Calculated properties

[r²SCAN+rVV10] C5H9N9 (#11): electron effective mass along the b axis = 2.4 m_e, electron effective mass me* at 9° to [10−1] = 3.4 m_e, effective mass of conduction electrons along a direction inclined 23° to the reciprocal lattice vector a* = 5.0 m_e
[DFT-r2SCAN] Sc1 Zn4 Zr5 (#123): average interband ε₂ between 800 and 2500 nm = 36
[r²SCAN+U] Cu1 F8 Na1 Pd2 (#12): E_hull = 58 meV per atom, ρ_calc = 4.82 g/cc
[DFT-r2SCAN] Co1 Fe14 Zn1 (#65): partial DOS of Fe 3d states at EF per eV and Fe atom = 0.51, partial DOS of Co 3d states at EF per eV and Co atom = 0.16, partial DOS of Zn 3d states at EF per eV and Zn atom = 0.012
[r²SCAN+rVV10] C6H6CdN4 (P-1): K/G = 2.00, longitudinal elastic wave velocity (vl) = 3.12 km/s, vt = 1.71 km/s, average elastic wave velocity vm = 1.90 km/s, Debye temperature = 248 K, minimum lattice thermal conductivity = 0.69 W/(m·K)
[DFT-r2SCAN] Fe1 Si2 Zr2 (#12): computed E_gap = 0.0 eV
[DFT-r2SCAN] As1 O2 Sc2 (#139): intraband plasma frequency = 4.98 eV, vF,rms = 10.7 ×10⁵ m/s, resistivity–mean free path product (ρλ) = 21.2 ×10⁻¹⁶ Ω m², minimum plasma frequency = 0.44 eV, ωp,max = 6.09 eV, resistivity–mean free path product along the best axis = 14.2 ×10⁻¹⁶ Ω m²
[DFT-r2SCAN] Au2 Pd1 Zn4 (#65): real permittivity ε′ at 633 nm = -17, ε″(633 nm) = 9.0
[DFT-r2SCAN] Cs1 K1 O8 Re2 (#166): Vzz at the Cs nucleus = -2.87 ×10²¹ V/m², EFG asymmetry parameter η at the Cs site = 0.00, unsigned quadrupole coupling constant (QCC) of Cs = 0.238 MHz, highest Cs NQR frequency = 0.051 MHz, Vzz at the K nucleus = -3.15 ×10²¹ V/m², EFG asymmetry parameter η at the K site = 0.00
[r²SCAN+rVV10 shifted to the HSE06 gap] Cl6 Ga1 In2 Tl1 (#146): energy at which direct absorption first reaches 1 per micrometre = 3.26 eV, computed absorption onset energy minus bandgap = 0.25 eV, energy at which direct absorption first reaches 10 per micrometre = 3.27 eV, α_dir(589 nm) = 0.00 per μm, η_max of an ideal 0.5 μm thick solar cell (direct transitions only) = 2.3 %
[DFT-r2SCAN] La5 Rh1 Zn4 (#123): mean Bader atomic volume of lanthanum = 24.6 Å^3, mean Bader atomic volume of rhodium = 27.1 Å^3, mean Bader atomic volume of zinc = 26.7 Å^3
[r²SCAN+rVV10] Br2 Hg1 O2 Ra2 (#12): electron mass 11° off the a-axis = 0.41 m_e, electron effective mass along the b axis = 0.46 m_e, electron mass 11° off the ab-plane normal = 0.48 m_e
[DFT-r2SCAN] Mg6IrZn12 (R-3): formation energy per atom = -0.1 eV atom⁻¹
[r²SCAN+rVV10] C24H8 (#36): electron effective mass = 7.20 m_e
[r²SCAN+rVV10] Ag3PtI2Cl6 (C2/m): formation energy per atom = -0.5 eV atom⁻¹
[r²SCAN+rVV10] Hg2PCl2 (C2/m): mean Bader charge on mercury atoms = 0.58 e, mean Bader charge on phosphorus atoms = 0.00 e, mean Bader charge on chlorine atoms = -0.58 e